First-principles data

Q: What does r²SCAN give for YCuP in I41md?
A: The density of states within about 0.2 eV of the Fermi level is 0.397 states/eV per atom.

Task: estimate the LDA result for rhombohedral Fe$_{4}$CoAl$_{2}$(0001) surface in R$\bar{3}$m (11.5 Å thin film).
Answer: density of states within about 0.2 eV of the Fermi level 0.787 states/eV per atom, spin polarisation near the Fermi level 12.26 % and largest spin moment on one atom 2.452 μB

Q: What does PBEsol+SOC give for RuCoGaGe in F-43m?
A: The density of states within about 0.2 eV of the Fermi level is 0.467 states/eV per atom.

Task: estimate the r²SCAN result for orthorhombic AgCu$_{9}$(100) surface in Cmmm (5.5 Å thin film).
Answer: density of states within about 0.2 eV of the Fermi level 0.329 states/eV per atom

Task: estimate the HSE12s result for orthorhombic Mn$_{2}$CoAl$_{2}$B$_{2}$(100) surface in Cmmm (4.3 Å thin film).
Answer: density of states within about 0.2 eV of the Fermi level 0.208 states/eV per atom, spin polarisation near the Fermi level 24.66 % and largest spin moment on one atom 3.861 μB

Task: estimate the r²SCAN result for MnAu2Ag6 in C2/m.
Answer: density of states within about 0.2 eV of the Fermi level 0.299 states/eV per atom and largest spin moment on one atom 4.411 μB

Task: estimate the r²SCAN result for rhombohedral CaPdZnGa(11$\bar{2}$0) surface in R3m (4.3 Å thin film) (remark: doubtful).
Answer: density of states within about 0.2 eV of the Fermi level 0.656 states/eV per atom

Task: estimate the PBEsol result for the (110) surface of Ti2TaNi in P4/mmm (8.4 Å film).
Answer: density of states within about 0.2 eV of the Fermi level 1.273 states/eV per atom

Task: estimate the PBEsol result for the (100) surface of CaCoNiGe2 in I-4m2 (5.9 Å film).
Answer: density of states within about 0.2 eV of the Fermi level 0.700 states/eV per atom, spin polarisation near the Fermi level -1.29 % and largest spin moment on one atom 0.062 μB

Task: estimate the rev-vdW-DF2 result for tetragonal Co$_{2}$Ge(001) surface in P4/nmm (17.5 Å thin film).
Answer: density of states within about 0.2 eV of the Fermi level 1.176 states/eV per atom, spin polarisation near the Fermi level -66.17 % and largest spin moment on one atom 1.223 μB

Q: What does PBEsol give for monoclinic CaNi$_{2}$In$_{2}$(001) surface in C2/m (9.7 Å thin film) (remark: doubtful)?
A: The density of states within about 0.2 eV of the Fermi level is 0.653 states/eV per atom.

Q: What does LDA give for the (110) surface of ScRhCuAl in F-43m (10.9 Å film)?
A: The density of states within about 0.2 eV of the Fermi level is 0.622 states/eV per atom.

Task: estimate the PBEsol result for a film with its surfaces parallel to the (001) planes of HfZr$_{2}$Rh$_{3}$ (thickness ≈ 15 Å, indices referred to the ordered cell, Co substituted for the outermost Rh).
Answer: density of states within about 0.2 eV of the Fermi level 0.601 states/eV per atom

Task: estimate the r2SCAN+rVV10 result for orthorhombic Ir$_{2}$NiCu$_{2}$Al$_{5}$(010) surface in Amm2 (4.2 Å thin film).
Answer: density of states within about 0.2 eV of the Fermi level 0.465 states/eV per atom

Task: estimate the HSE06 result for VWGeSi3 in P4mm.
Answer: density of states within about 0.2 eV of the Fermi level 0.251 states/eV per atom

Q: What does r²SCAN give for orthorhombic Ir$_{2}$Ni(001) surface in Pnma (15.8 Å thin film)?
A: The density of states within about 0.2 eV of the Fermi level is 1.449 states/eV per atom.